First-principles data

crystal, space group, system, theory, remark, result
LaOsSi, P4/nmm, -, r2SCAN meta-GGA, -, calculated density 9.11 g/cc; energy relative to competing phases -40 meV atom⁻¹; cohesive energy E_c 6.25 eV atom⁻¹; density of states at the Fermi level 0.72 per eV per atom
BaNiGa2, Cmcm, -, r2SCAN meta-GGA, -, calculated density 6.35 g/cc; energy relative to competing phases 17 meV atom⁻¹; cohesive energy E_c 3.56 eV atom⁻¹; density of states at the Fermi level 0.56 per eV per atom
Sb in Ag at 280 °C, -, -, PBEsol barriers and modes in the five-frequency model, -, common logarithm of the diffusion constant of the solute in cm²/sec -16.20
Cu2O doped to 10^17.1 cm⁻³ with sodium and grown at 900 °C with the anion chemical potential a fraction 0.62 of the way from the anion-poor to the anion-rich limit, -, -, r²SCAN, -, acceptor level measured from the valence-band edge 0.145 eV; compensating charge density (log10 of the value in cm⁻³) 16.23
VWSi4, F222, -, r2SCAN meta-GGA, the magnetic order is undecided, total magnetic moment per atom 0.1 Bohr magnetons per atom
"HfO2: monoclinic HfO2 with 1 F and 2 H added, and 1 O removed, in charge state +1, structure 8072a8", -, -, r2SCAN meta-GGA, -, energy difference ΔE with respect to the starting configuration -1.41 eV
LaBi2O4I, P4/mmm, -, r²SCAN+D4, -, heat of formation -2.1 eV atom⁻¹
LaNb2N4, C2/m, -, r2SCAN meta-GGA, -, total magnetic moment per atom 0.0 Bohr magnetons per atom
KOs2B2, I4/mmm, -, r2SCAN meta-GGA, -, mean atomic volume 19 A^3/atom
Ba2N, R-3m, -, vdW-DF3-opt2, -, total magnetic moment per atom 0.0 Bohr magnetons per atom
BaNi2Ge2(103) surface, I4/mmm, nonmagnetic calculation, r²SCAN+rVV10, -, surface energy γ 0.9 J m-2
"4H-SiC:Al ([Al] = 10^18.3 cm⁻³, growth temperature 1600 °C, anion share 1)", -, -, HSE06 defect energies in mass action, -, log₁₀ of the valence-band hole concentration in cm⁻³ 17.26; compensating charge density (log10 of the value in cm⁻³) 12.55; supersaturation (μ − μ_sat) -0.826 eV